DFT results

crystal & symmetry & case & method & V/N [Å³/atom] \\
\hline
Al2Li2P2IBr & P3m1, trigonal & 1 + 1 superlattice & MACE-MPA-0 (machine-learned potential) & 26 \\
KLaRu2O6 & P4/mmm & - & MACE-MPA-0 (machine-learned potential) & 13 \\
TiMoN2 & P-6m2 & - & PET-OMat-S (machine-learned potential) & 10 \\
TlYOSe & Pmm2, orthorhombic & - & MACE-MPA-0 (machine-learned potential) & 30 \\